Crystal & Space group & Case & Functional & Remark & Result \\
\hline
MnAl & Pm-3m, #221 & Au incorporated on the Mn sublattice, site fraction 1/16 & optB86b-vdW & - & average DOS within approximately ±0.4 eV of the Fermi level 1.127 states/eV per atom; DOS spin polarization near E_F -50.44 % \\
PbGe2Br6 & R-3m, #166 & neutral missing Ge atom, 36-site supercell, all Δμ = 0 relative to the elemental phases & SevenNet-l3i5 (machine-learned potential) & doubtful: it includes the strain energy of another functional's geometry & E_f 1.63 eV \\
(11-20) SnHgS2 surface & P-3m1, #164 & slab thickness = 10.9 Å & r2SCAN & - & surface energy 0.36 J m-2 \\
(001) CrBr2 surface & P4_2/mnm, #136 & slab thickness = 5.6 Å & HSE06 & - & electron affinity 5.37 eV \\